monoclinic HfO2 (P21/c), Nb on Hf's site next to a vacancy of O, charge -1, spin 1, on the O site with 4 Hf at a mean 2.20 Å, about C1 symmetry, nucleus: Hf with 7 O at 2.04 to 2.26 Å, 3.41 Å from the atom with the most spin
functional: PBEsol on HSE06 geometries
spin density integrated over the atom's Voronoi cell: 0.014 electrons

4H-carborundum, point defect Si<sub>i</sub>, 4H polytype, charge +1, spin 1/2, about C1 symmetry, nucleus: C with 5 Si at 1.86 to 2.04 Å, 2.0 Å from the atom with the most spin
functional: PBEsol on HSE06 geometries
remark: this charge is never the stable one; probably depends on the cell's size; sensitive to the k-mesh
spin density integrated over the atom's Voronoi cell: 0.026 electrons

elemental silicon, point defect Cu<sub>i</sub>, charge 0, spin 1/2, about Td symmetry, nucleus: Si with 4 Si at 2.36 to 2.39 Å and 1 Cu at 2.71 Å, 2.71 Å from the atom with the most spin, mean of 6 alike
functional: r²SCAN on HSE06 geometries
remark: probably depends on the cell's size
spin density integrated over the atom's Voronoi cell: 0.010 electrons

ordered Hf<sub>0.5</sub>Zr<sub>0.5</sub>O<sub>2</sub> (Pc), Al<sub>Hf</sub>-W<sub>Hf</sub> pair, polar orthorhombic phase, Hf and Zr in alternate (001) planes, charge -1, spin 1, about C1 symmetry, nucleus: Zr with 7 O at 2.02 to 2.34 Å, 3.41 Å from the atom with the most spin
functional: DD-PBE0 on HSE06 geometries
spin density integrated over the atom's Voronoi cell: 0.005 electrons